At the r2SCAN with HSE06 band edges level, the Be_i defect in wurtzite BeO [P63mc, No. 186] (remark: further charges may be stable) shows a zero-phonon line (ZPL) for hole capture at q = +1 of 6.43 eV, a reorganisation energy λ for hole capture by a centre of charge +1 of 2.24 eV, an average phonon energy for hole capture in charge state +1 of 103 meV, a lower bound to the Huang-Rhys S factor for hole capture at a centre in charge state +1 of 21.7, a classical activation energy for non-radiative capture of a hole by the defect with charge +1 of 1.96 eV and an E_em (radiative h⁺ capture, initial charge +1) of 4.19 eV. According to r2SCAN meta-GGA, the (100) surface of TmCoSn [Pnma] (ending in Tm over Co) has a mean of the two principal surface stresses (tension positive) of 1.0 N/m. According to r2SCAN meta-GGA, a self-trapped hole in SrCrO4 [I41/a] has a self-trapping energy E_ST of 0.45 eV, a height of the level above the top of the valence band of 1.12 eV and a lattice deformation energy of 0.67 eV. At the HSE06 hybrid DFT level, a Li_Zn-V_In pair in InGaZnO4 [P2/m, No. 10] (chemically ordered alloy) (remark: the host may rearrange around Li_Zn–v_In(-1); Li_Zn–v_In can rearrange into a lower defect) shows a (-/3-) thermodynamic transition level above the valence band edge of 1.73 eV and a (-/3-) thermodynamic transition level below the conduction band edge of 1.25 eV.